Calculated properties

Within HISS, an O-site vacancy neighboring interstitial H in ordered Hf0.5Zr0.5O2 (Pc) (on the O site with 2 Hf + 1 Zr neighbours at a mean 2.11 Å, net spin 1 μB at charge +2 and 0 μB at charge +1, in a metastable form at charge +1) (remark: one charge is never the lowest (negative U); the pair isn't bound at some charges; such barriers missed their lab check, and real ones can be far lower) is found to have a classical capture barrier from the configuration-coordinate curves (electron capture at charge +2) of 0.21 eV and a Marcus capture barrier (electron capture at charge +2) of 0.14 eV. C on O's site next to a vacancy of O in beta-Ga2O3 (C2/m) (on the O site with 3 Ga neighbours at a mean 1.91 Å and the O site with 4 Ga neighbours at a mean 2.01 Å, net spin 1 μB at charge +1 and 0 μB at charge 0, in a metastable form at charge +1) was studied in DD-r²SCAN (remark: one charge is never the lowest (negative U); such barriers missed their lab check, and real ones can be far lower), where its classical capture barrier from the configuration-coordinate curves (electron capture at charge +1) equals 0.16 eV and its Marcus capture barrier (electron capture at charge +1) equals 0.18 eV. Within r2SCAN, a S-on-As substitution neighboring an As-site vacancy in cubic GaAs (net spin 1 μB at charge +1 and 0 μB at charge 0) (remark: one charge is never the lowest (negative U); one vibration describes it poorly; such barriers missed their lab check, and real ones can be far lower) is found to have a classical capture barrier from the configuration-coordinate curves (hole capture at charge 0) of 0.05 eV. A Pt-on-Al substitution in wurtzite AlN (net spin 1 μB at charge -2 and 0 μB at charge -3) was studied in DD-r²SCAN (remark: the carrier changes its orbital on the way; such barriers missed their lab check, and real ones can be far lower), where its classical capture barrier from the configuration-coordinate curves (electron capture at charge -2) equals 0.38 eV and its Marcus capture barrier (electron capture at charge -2) equals 0.15 eV. A Zr-on-Si substitution neighboring interstitial Li in low quartz (SiO2) (net spin 0 μB at charge +1 and 1 μB at charge 0) was studied in DD-r²SCAN (remark: from an extrapolated curve; such barriers missed their lab check, and real ones can be far lower), where its classical capture barrier from the configuration-coordinate curves (electron capture at charge +1) equals 0.54 eV. Within HSE06, a Mg-on-Si substitution neighboring a Si-on-C antisite defect in 4H-SiC (P63mc) (on the hexagonal site of Si and the quasi-cubic site of C, net spin 1 μB at charge +1 and 0 μB at charge 0, in a metastable form at charge 0) (remark: it has rearranged away from the named sites; one charge is never the lowest (negative U); such barriers missed their lab check, and real ones can be far lower) is found to have a classical capture barrier from the configuration-coordinate curves (electron capture at charge +1) of 1.44 eV, a Marcus capture barrier (electron capture at charge +1) of 1.04 eV, a classical capture barrier from the configuration-coordinate curves (hole capture at charge 0) of 0.14 eV and a Marcus capture barrier (hole capture at charge 0) of 0.02 eV. Within DD-r²SCAN, an Ag-on-In substitution in bixbyite In2O3 (on the In site with 6 O neighbours at a mean 2.19 Å, net spin 0 μB at charge 0 and 1 μB at charge -1) (remark: such barriers missed their lab check, and real ones can be far lower) is found to have a classical capture barrier from the configuration-coordinate curves (electron capture at charge 0) of 0.01 eV and a Marcus capture barrier (electron capture at charge 0) of 0.01 eV. Ga on Zr's site in monoclinic ZrO2 (P21/c) (net spin 1 μB at charge 0 and 0 μB at charge -1) was studied in HSE06 (remark: the same atoms are lower as another defect; the host also self-traps holes; from an extrapolated curve; such barriers missed their lab check, and real ones can be far lower), where its classical capture barrier from the configuration-coordinate curves (hole capture at charge -1) equals 0.03 eV and its Marcus capture barrier (hole capture at charge -1) equals 0.04 eV. O on N's site next to a vacancy of Ga in wurtzite GaN (P63mc) (net spin 1 μB at charge -1 and 0 μB at charge -2) was studied in HSE06 (remark: such barriers missed their lab check, and real ones can be far lower), where its classical capture barrier from the configuration-coordinate curves (electron capture at charge -1) equals 0.18 eV, its Marcus capture barrier (electron capture at charge -1) equals 0.24 eV and its Marcus capture barrier (hole capture at charge -2) equals 0.62 eV. A vanadium-on-Ti substitution in rutile TiO2 (P42/mnm) (net spin 1 μB at charge 0 and 2 μB at charge -1) was studied in DD-r²SCAN (remark: depends on the cell's size; from an extrapolated curve; such barriers missed their lab check, and real ones can be far lower), where its classical capture barrier from the configuration-coordinate curves (electron capture at charge 0) equals 0.01 eV. Within HISS, a substitutional Bi impurity neighboring a substitutional Te impurity in diamond cubic Si (net spin 0 μB at charge +3 and 1 μB at charge +2) (remark: one charge is never the lowest (negative U); the pair isn't bound at some charges; such barriers missed their lab check, and real ones can be far lower) is found to have a classical capture barrier from the configuration-coordinate curves (hole capture at charge +2) of 0.00 eV and a Marcus capture barrier (hole capture at charge +2) of 0.02 eV. Within HSE06, a La-on-Hf substitution neighboring a Zr-on-Hf substitution in monoclinic HfO2 (net spin 2 μB at charge +1 and 1 μB at charge 0) (remark: from an extrapolated curve; such barriers missed their lab check, and real ones can be far lower) is found to have a classical capture barrier from the configuration-coordinate curves (electron capture at charge +1) of 2.49 eV. Within DD-r²SCAN, a Hg-on-Mg substitution in rock-salt MgO (net spin 2 μB at charge +2 and 1 μB at charge +1) (remark: such barriers missed their lab check, and real ones can be far lower) is found to have a classical capture barrier from the configuration-coordinate curves (hole capture at charge +1) of 0.04 eV and a Marcus capture barrier (hole capture at charge +1) of 0.02 eV. Within DD-r²SCAN, a C-on-O substitution in A-type La2O3 (net spin 1 μB at charge +3 and 2 μB at charge +2, in a metastable form at charge +3) (remark: one charge is never the lowest (negative U); such barriers missed their lab check, and real ones can be far lower) is found to have a classical capture barrier from the configuration-coordinate curves (electron capture at charge +3) of 1.49 eV and a Marcus capture barrier (electron capture at charge +3) of 1.22 eV. Within HISS, a C-on-Si substitution neighboring a C-on-Si substitution in β-Si3N4 (net spin 1 μB at charge +1 and 0 μB at charge 0, in a metastable form at charge 0) (remark: the pair isn't bound at some charges; such barriers missed their lab check, and real ones can be far lower) is found to have a classical capture barrier from the configuration-coordinate curves (hole capture at charge 0) of 0.26 eV and a Marcus capture barrier (hole capture at charge 0) of 0.21 eV. N on O's site next to interstitial H in wurtzite ZnO (P63mc) (net spin 1 μB at charge +3 and 0 μB at charge +2) was studied in HISS (remark: one charge is never the lowest (negative U); the pair isn't bound at some charges; from an extrapolated curve; such barriers missed their lab check, and real ones can be far lower), where its classical capture barrier from the configuration-coordinate curves (electron capture at charge +3) equals 0.27 eV. Within HISS, a Ta-on-In substitution in ZB InP (net spin 1 μB at charge +1 and 2 μB at charge 0) (remark: such barriers missed their lab check, and real ones can be far lower) is found to have a classical capture barrier from the configuration-coordinate curves (electron capture at charge +1) of 0.56 eV, a Marcus capture barrier (electron capture at charge +1) of 0.53 eV and a Marcus capture barrier (hole capture at charge 0) of 1.38 eV. A Ga-on-Zn antisite defect neighboring a Zn-on-Ga antisite defect in ZnGaInO4 (P2/m) (with its cations ordered, net spin 1 μB at charge +1 and 0 μB at charge 0, in a metastable form at charge 0) was studied in HISS (remark: the carrier changes its orbital on the way; from an extrapolated curve; such barriers missed their lab check, and real ones can be far lower), where its classical capture barrier from the configuration-coordinate curves (hole capture at charge 0) equals 0.03 eV. Within DD-r²SCAN, a substitutional Al impurity neighboring a substitutional N impurity in diamond-cubic Ge (net spin 1 μB at charge -1 and 0 μB at charge -2) (remark: one charge is never the lowest (negative U); the carrier changes its orbital on the way; from an extrapolated curve; such barriers missed their lab check, and real ones can be far lower) is found to have a classical capture barrier from the configuration-coordinate curves (hole capture at charge -2) of 0.02 eV. Within HSE06, a Mg-on-Ge substitution in α-quartz GeO2 (P3121) (net spin 1 μB at charge +1 and 0 μB at charge 0) (remark: it has rearranged away from the named sites; the same atoms are lower as another defect; such barriers missed their lab check, and real ones can be far lower) is found to have a classical capture barrier from the configuration-coordinate curves (electron capture at charge +1) of 1.14 eV and a Marcus capture barrier (electron capture at charge +1) of 1.41 eV. Within HSE06, Al on Y's site in cubic Y2O3 (Ia-3) (on the Y site with 6 O neighbours at a mean 2.28 Å, net spin 1 μB at charge +1 and 0 μB at charge 0) (remark: the carrier changes its orbital on the way; the host also self-traps holes; from an extrapolated curve; such barriers missed their lab check, and real ones can be far lower) is found to have a classical capture barrier from the configuration-coordinate curves (hole capture at charge 0) of 0.01 eV. Within HISS, a Bi-on-Al substitution in corundum (Al2O3) (net spin 0 μB at charge +2 and 1 μB at charge +1) (remark: such barriers missed their lab check, and real ones can be far lower) is found to have a classical capture barrier from the configuration-coordinate curves (hole capture at charge +1) of 0.58 eV and a Marcus capture barrier (hole capture at charge +1) of 0.38 eV. Within DD-r²SCAN, a Ge-site vacancy neighboring interstitial H in zinc-blende Si0.5Ge0.5 (F-43m) (an ordered alloy, net spin 0 μB at charge -1 and 1 μB at charge -2) (remark: the same atoms are lower as another defect; the spin is unsure; from an extrapolated curve; such barriers missed their lab check, and real ones can be far lower) is found to have a classical capture barrier from the configuration-coordinate curves (hole capture at charge -2) of 0.89 eV.